Calculated properties

r²SCAN+rVV10 run on TiNiSi-type MnNiGe finished: magnetic moment per atom = 1.09 μ_B/atom
r2SCAN run on tetragonal Mn5FeSi2 (space group P4/mmm) (remark: the magnetic order is undecided) finished: magnetic moment per atom = 1.05 μ_B/atom
r2SCAN run on B1 silver chloride finished: magnetic moment per atom = 0.00 μ_B/atom
r2SCAN run on LaHg (space group Cmcm) finished: magnetic moment per atom = 0.18 μ_B/atom
PBE run on BaTm2O4 (space group Fd-3m) (remark: 4f moments left out) finished: magnetic moment per atom = 0.00 μ_B/atom
r2SCAN run on rhombohedral K2Pb2S3 (space group R32) finished: magnetic moment per atom = 0.00 μ_B/atom
r2SCAN run on Yb2O3 (space group P-3m1) finished: magnetic moment per atom = 0.00 μ_B/atom
r²SCAN+rVV10 run on trigonal Li2Ba6Cd2S9 (space group P-3m1) finished: magnetic moment per atom = 0.00 μ_B/atom
r2SCAN run on tetragonal LuCo4B4 (space group P4_22_12) (remark: the magnetic order is undecided) finished: magnetic moment per atom = 0.00 μ_B/atom
r2SCAN run on Mg3SeO6 (space group R3) finished: magnetic moment per atom = 0.00 μ_B/atom
r2SCAN run on tetragonal VBO4 (space group I4_1/amd) finished: magnetic moment per atom = 0.00 μ_B/atom
r2SCAN run on orthorhombic RaOs2O6 (space group Cmcm) finished: magnetic moment per atom = 0.00 μ_B/atom
r2SCAN run on tetragonal Sr2CaAg2 (space group P4/mbm) finished: magnetic moment per atom = 0.00 μ_B/atom
PBE+U run on CrAsO4 (space group P-421m) finished: magnetic moment per atom = 0.00 μ_B/atom
r²SCAN+rVV10 run on orthorhombic ZnCo2S4 (space group Pmn2_1) finished: magnetic moment per atom = 0.00 μ_B/atom
r2SCAN run on CaRh2PdB2 (space group Cmmm) finished: magnetic moment per atom = 0.00 μ_B/atom
r²SCAN0 run on tetragonal Rb2LiAlF6 (space group P4/mmm) finished: magnetic moment per atom = 0.00 μ_B/atom
r2SCAN run on monoclinic RbFeCr2O8 (space group C2/m) finished: magnetic moment per atom = 0.00 μ_B/atom
PBE run on LaAl2Si2 (space group P-3m1) finished: magnetic moment per atom = 0.00 μ_B/atom
PBE run on tetragonal AlSbO4 (aluminum antimonate) (space group P-42_1m) finished: magnetic moment per atom = 0.00 μ_B/atom
r2SCAN run on Y4Pd3 (space group C2/m) finished: magnetic moment per atom = 0.07 μ_B/atom
r2SCAN run on orthorhombic TaSbO4 (space group Pna2_1) finished: magnetic moment per atom = 0.00 μ_B/atom
r2SCAN run on UMnC2 (space group Pnma) finished: magnetic moment per atom = 0.00 μ_B/atom
r2SCAN run on tetragonal NaAgC2 (space group P4/mmm) finished: magnetic moment per atom = 0.00 μ_B/atom
r2SCAN run on trigonal Rb2IrN2 (space group P-3m1) finished: magnetic moment per atom = 0.00 μ_B/atom
r²SCAN+U run on trigonal NaTl2CrCl6 (space group P-3m1) finished: magnetic moment per atom = 0.00 μ_B/atom
PBE run on orthorhombic Li2FeCrO4 (space group Imma) finished: magnetic moment per atom = 0.00 μ_B/atom
r²SCAN+rVV10 run on Sc2CI2 (space group Ibam) finished: magnetic moment per atom = 0.00 μ_B/atom
r2SCAN run on hexagonal BiSnSbO6 (space group P6_322) finished: magnetic moment per atom = 0.00 μ_B/atom
r²SCAN+D4 run on monoclinic (Se3S5)(Br2)2 (space group Cm) finished: magnetic moment per atom = 0.00 μ_B/atom
HSE06+D3 run on hexagonal BiSeI (bismuth selenoiodide) (space group P6_3mc) finished: magnetic moment per atom = 0.00 μ_B/atom
r2SCAN run on tetragonal Sc2IrO6 (space group P4_2/mnm) finished: magnetic moment per atom = 0.00 μ_B/atom